formula  symmetry  theory  remark  result
LiBa2AgSb2  #187  GGA-PBEsol  -  elastic stiffness c13 23.08 GPa; elastic stiffness c33 50.25 GPa; elastic stiffness c44 27.45 GPa; Poisson's ratio (Voigt–Reuss–Hill average) 0.218; longitudinal wave speed cL in a polycrystal 3.645 km s⁻¹; polycrystalline transverse sound velocity 2.187 km s⁻¹
Mn4Fe2GeSi  P-4m2  GGA-PBEsol  doubtful  elastic stiffness c13 183.0 GPa; elastic stiffness c33 356.9 GPa; elastic stiffness c44 175.9 GPa; largest atomic spin magnetic moment 2.357 μ_B; Poisson's ratio (Voigt–Reuss–Hill average) 0.267; longitudinal wave speed cL in a polycrystal 7.121 km s⁻¹
Ba2HgTe2F2  P-4m2  GGA-PBEsol  -  elastic stiffness c13 34.24 GPa; elastic stiffness c33 44.40 GPa; elastic stiffness c44 24.27 GPa; Poisson's ratio (Voigt–Reuss–Hill average) 0.299; longitudinal wave speed cL in a polycrystal 3.204 km s⁻¹; polycrystalline transverse sound velocity 1.715 km s⁻¹
BeCd2ZnS4  #160  GGA-PBEsol  -  elastic stiffness c13 49.10 GPa; elastic stiffness c33 145.9 GPa; elastic stiffness c44 20.20 GPa; Poisson's ratio (Voigt–Reuss–Hill average) 0.345; longitudinal wave speed cL in a polycrystal 4.833 km s⁻¹; polycrystalline transverse sound velocity 2.349 km s⁻¹